DFT results

GaAl2As3 in P3m1, -1.2% biaxial strain in the (0001) plane by GFN1-xTB (tight binding) -> lowest zone-center optical phonon frequency (negative if imaginary) 40.57 cm^-1